Calculated properties

compound; space group; case; theory; E_vac − E_CBM [eV]
cadmium mercury telluride (CdHgTe2); #156; (11-20) surface, 4.6 Å film; PBEsol; 3.43
hafnium oxide (HfO2); -; (001)-oriented slab, about 8 Å thick, with Zr for the outermost Hf; HSE06@PBE; 1.37